[r2SCAN meta-GGA] 4H-SiC, (10-10)-oriented surface, H-terminated 10.7 Å slab: slab thickness between the outermost non-H nuclei = 9.739 Å, shortest distance between non-H atoms = 1.872 Å
[r2SCAN meta-GGA] GeSi3 [#26], (010)-oriented surface, H-terminated 13.4 Å slab: slab thickness between the outermost non-H nuclei = 11.07 Å, shortest distance between non-H atoms = 2.347 Å
[DFT (PBEsol)] SnGe3 [#12], (001)-oriented surface, H-terminated 7.1 Å slab: slab thickness between the outermost non-H nuclei = 5.497 Å, shortest distance between non-H atoms = 2.444 Å
[DFT (PBEsol)] Ge [Ia-3], (110) surface, 4.9 Å film, hydrogen-capped: slab thickness between the outermost non-H nuclei = 4.713 Å, shortest distance between non-H atoms = 2.414 Å